Calculated properties

## W(110) (clean surface), reaction Hf(MeCp)2Me(OMe) → Hf(MeCp)2(OMe)* + Me* (Hf(MeCp)2Me(OMe) = methoxo(methyl)bis(methylcyclopentadienyl)hafnium) at a full inhibitor layer of butanal (bound by butanal → C4H7O* + ½ H2; 4.0 per nm²), 1.48 nm² cell
r2SCAN+rVV10 results
remark: an unconfirmed saddle
length of the reacting Hf–C bond in the transition-state structure: 2.85 Å
length of the reacting C–W bond in the transition-state structure: 2.55 Å